We ran HSE on Cu2ZnSiSe2Te2 in C2 and found that its calculated smallest direct gap is 1.351 eV and its harmonic average of the effective mass of holes over crystal directions is 0.285 mₑ.

When TlAgTe in P-6m2 is calculated with GGA-PBEsol, the formation energy is -0.13 eV per atom. Experimentally, TlAgTe (Pnma) has a formation enthalpy of -62.8 kJ/mol (298 K, EMF).

We ran GGA-PBEsol on ZnMg<sub>3</sub>S<sub>3</sub>Se in R3m ((11-20) in-plane biaxial strain of +1.5%) and found that its calculated smallest direct gap is 1.908 eV.

We ran r²SCAN on TaHfInC in P-3m1 (fixed TaNbInC cell) and found that its phonon-induced electrical resistivity parallel to the basal plane at 300 K is 27.18 micro-ohm cm, its phonon-limited electrical resistivity ρ<sub>c</sub> at 300 K is 69.40 micro-ohm cm, its electron-phonon coupling strength λ is 0.346 and its electron MFP at 300 K is 10.09 nm.

When BeO in P42/mnm (+4.5% biaxial strain in the (110) plane, other dimensions held) is calculated with r²SCAN, the strain-induced change in total energy is 45.74 meV/atom and the average in-plane normal stress (+ tensile, − compressive) is 20.92 GPa.

We ran GGA-PBEsol on Ti<sub>2</sub>Pt<sub>2</sub>PbSi in R3m and found that its harmonic average of the effective mass of holes over crystal directions is 0.707 mₑ, its polycrystalline shear modulus in the Voigt-Reuss-Hill approximation is 58.73 GPa, its VRH-averaged elastic modulus E is 156.0 GPa, its elastic modulus C<sub>11</sub> is 238.2 GPa and its elastic modulus C<sub>12</sub> is 114.1 GPa.

We ran GGA-PBEsol on Fe<sub>3</sub>Cu<sub>4</sub>Ga in P4/mmm and found that its bulk modulus B is 170 GPa.

When Y<sub>4</sub>Se<sub>5</sub>S in P-1 is calculated with TPSSh, the calculated smallest direct gap is 2.093 eV.

When W<sub>3</sub>Li<sub>2</sub> in I4/mmm is calculated with HSE, the calculated bandgap energy is 0.00 eV.

We ran HSE on NbAuAl in P-6m2 (on the lattice of HfAuAl) (remark: without LO-TO splitting) and found that its maximum zone-center phonon frequency (no LO-TO splitting) is 314 cm⁻¹.

We ran PET-MAD-S 1.6 (machine-learned potential) on GaSe in Fm-3m (remark: without LO-TO splitting) and found that its maximum zone-center phonon frequency (no LO-TO splitting) is 21 cm⁻¹. Measurements on GaSe (ε, P-6m2) find a highest zone-centre phonon of 308 cm⁻¹ (298 K, A1' mode, Raman).

We ran MACE-MPA-0 (machine-learned potential) on CsRb<sub>2</sub>Ir<sub>3</sub>Se<sub>6</sub> in Cm (remark: without LO-TO splitting) and found that its maximum zone-center phonon frequency (no LO-TO splitting) is 201 cm⁻¹.